OV⁰ in 3C-SiC with back Sn+Sn+Sn at (+0.8, +0.8, 0)% strain / PBE / ZPL energy 1.240 eV / Huang-Rhys coupling constant S 1.06 / Δμ_z -1.87 D